First-principles data

Calculations on PtNiSi2 (#6) with DFT-PBEsol yield a density of states within about 0.4 eV of the Fermi level of 0.234 states/eV per atom.
Calculations on Pd2Ge (#62) with LDA (VWN) yield a density of states within about 0.4 eV of the Fermi level of 0.224 states/eV per atom.
Calculations on Ta3WO8 (#71) (under an applied pressure of 20 GPa) with DFT-r2SCAN yield a density of states within about 0.4 eV of the Fermi level of 0.374 states/eV per atom.
Calculations on WTi3Se5Te3 (#156) (under an applied pressure of 0.5 GPa) with DFT-PBE yield a density of states within about 0.4 eV of the Fermi level of 0.528 states/eV per atom.
With DFT-PBEsol, we obtain for RuCoPtSi6 (#42) a density of states within about 0.4 eV of the Fermi level of 0.379 states/eV per atom.
With vdW-DF-cx, we obtain for Pt8GeSi7 (Pm) (+2.4% biaxial strain in the (001) plane, other dimensions held) a density of states within about 0.4 eV of the Fermi level of 0.280 states/eV per atom.
Calculations on ordered NiGe0.125Si0.875 (#6) ([001] axis strained uniaxially by +1.2%) with DFT-PBE yield a density of states within about 0.4 eV of the Fermi level of 0.303 states/eV per atom and a uniaxial stress, positive in tension of 1.913 GPa.
With DFT-PBE, we obtain for CeNO4 (#63) ([100] axis strained uniaxially by +1.5%) (remark: doubtful) a density of states within about 0.4 eV of the Fermi level of 0.768 states/eV per atom and a spin polarisation near the Fermi level of 83.48 %.
With DFT-PBE, we obtain for NbZr3O8 (#166) (under an applied pressure of 5 GPa) (remark: doubtful) a density of states within about 0.4 eV of the Fermi level of 0.314 states/eV per atom.
Calculations on Y2Sc3InAs6 (Cm) with DFT-PBE yield a density of states within about 0.4 eV of the Fermi level of 0.234 states/eV per atom.
Calculations on CuSn2ZnO4 (#129) (using the CdSn2ZnO4 cell parameters) with PBE+D3(BJ) (remark: doubtful) yield a density of states within about 0.4 eV of the Fermi level of 0.227 states/eV per atom, a spin polarisation near the Fermi level of -8.79 % and a largest spin moment on one atom of 0.170 μB.
With DFT-PBEsol, we obtain for HfZrTa2W2 (#51) (remark: doubtful) a density of states within about 0.4 eV of the Fermi level of 0.905 states/eV per atom.
Calculations on pentatitanium trisilicide (Ti5Si3) (#193) with DFT-PBE yield a density of states within about 0.4 eV of the Fermi level of 0.661 states/eV per atom.
Calculations on HfZrNb2O8 (#25) (+2.25% (001) biaxial strain) with DFT-PBEsol (remark: doubtful: the average over energy may be far from the value at the Fermi level itself, and can even change the other way) yield a density of states within about 0.4 eV of the Fermi level of 0.500 states/eV per atom.
Calculations on MnIrSi (#62) with DFT-PBE yield a density of states within about 0.4 eV of the Fermi level of 0.471 states/eV per atom, a spin polarisation near the Fermi level of -15.29 % and a largest spin moment on one atom of 3.712 μB. As measured, it has an ordered moment of 3.8 μB (for Mn, non-collinear cycloidal magnetic structure, neutron scattering).
With optB88-vdW, we obtain for Hf2Ta3CrC6 (#8) a density of states within about 0.4 eV of the Fermi level of 0.288 states/eV per atom, a spin polarisation near the Fermi level of 0.78 % and a largest spin moment on one atom of 2.030 μB.